Si3H8(ads) → SiH3SiH2SiH2(ads) + H(ads) on MoSi2(112) (tetragonal, Si termination, Cl precoverage 8.1 nm⁻²), 1.24 nm² cell by optB88-vdW//rev-vdW-DF2 (remark: the same calculation in rev-vdW-DF2 missed its lab check on clean surfaces' barriers; the layer has a lower arrangement that the search missed; the surface itself rearranges; the layer rearranges into a higher form than its reference, and a lower one may exist; may include a further rebuilding of the surface) => E_TS relative to the gas-phase reactant 1.11 eV
Mg substituting for Si at the (131) twin boundary in C54 TiSi2, substituting on the most compressed Si site, one solute atom per 0.73 nm², with a the shortest axis and c the longest by r²SCAN (remark: not checked against measurements) => energy of the segregated solute minus that of the solute on a substitutional site in bulk TiSi2 -0.11 eV
clean Si(111)-2×2 with adatoms, band of the Si-Si stretch of SiH2 bonded to Cl and Si (mixed with the motion of the slab's own bonds; one mode per cell) at the reacting site after the step SiH2Cl2(g) → SiH2Cl* + Cl* (at an adatom and the nearest rest atom (bare Si and bare Si)), 1.5 nm² cell by GGA-PBEsol (remark: not checked against measurements; the product may have lower forms) => integrated IR absorption intensity per cell, polarised along the surface normal 0.3 km/mol
unmodified tantalum (110), ordered monolayer of the phosphonic acid C11H25O3P (R-PO(OH)2 → RPO3H* + ½ H2, R = undecyl), 5.21 molecules per nm², 2 per cell by r2SCAN+rVV10 on rev-vdW-DF2 geometries (remark: this kind of calculation missed its lab check; such changes were mostly too negative) => change in work function after coating (Δφ) -2.99 eV
bare (110) face of Mo, one impact of a neutral 25 eV Kr atom, incident along the normal, on a line that passes 0.87 Å from Mo at the top and 0.84 Å from Mo 2.1 Å below the top, slab at 0 K by r2SCAN molecular dynamics (remark: one trajectory, not a mean) => final kinetic energy of the remaining atoms after 393 fs 4.80 eV, end-of-run PE gain (after 393 fs) 6.53 eV, energy lost to the surrounding solid (modeled as damping) by the end of the simulation at 393 fs 10.72 eV
gaseous GaEt, name: ethylgallium by binary-encounter-Bethe (BEB) theory on G0W0 levels//ωB97X-D3(BJ) (remark: not checked against measurements) => total electron-impact ionization cross section at 50 eV 9.73 Å², total electron-impact ionization cross section at 70 eV 10.0 Å², total electron-impact ionization cross section at 100 eV 9.61 Å², total electron-impact ionization cross section at 200 eV 7.63 Å², total electron-impact ionization cross section at 500 eV 4.63 Å², total electron-impact ionization cross section at 1000 eV 2.89 Å²
amorphous ternary oxide containing indium and gallium in a mole ratio of 3 to 1, O atom (bonded to 2 In and 2 Ga; 3.67 Å from the defect) at interstitial H (charge -1; as H on metal; nearest metals In at 1.8 Å, In at 2.1 Å, In at 2.3 Å, In at 2.8 Å and In at 3.5 Å) by LAK on r2SCAN geometries (remark: such values missed their lab check; a learned potential made the glass; usually not the lowest form at this charge) => ¹⁷O quadrupole coupling constant (C_Q) 2.81 MHz
unmodified nickel (111), ordered monolayer of the thiol C11H22S (R-SH → RS* + ½ H2, R = undec-10-enyl), 4.81 molecules per nm², 1 per cell by optB88-vdW on rev-vdW-DF2 geometries (remark: not checked against measurements; noisy by about 0.05 eV) => work function of the surface without the monolayer 5.39 eV